First-principles data

* Si4TiVZr2 (space group #25), at p = 6 GPa: r²SCAN V/N 16 A^3/atom
* TlPbBr3 (space group Pm-3m): GGA-PBEsol lowest zone-centre optic mode frequency (negative when imaginary) -48.26 cm⁻¹, birefringence n∥ − n⊥ relative to the optic axis 0.000
* BCrTi (space group #189), in the TiCrP lattice: GGA-PBE N(E) within ~0.2 eV of EF 0.794 states/eV per atom, electron spin polarization in an energy window around EF 16.35 %, maximum local spin moment 1.363 Bohr magnetons
* Ni6O12W (space group #148): PBE+U lattice constant a 9.124 angstrom, c lattice constant 8.120 angstrom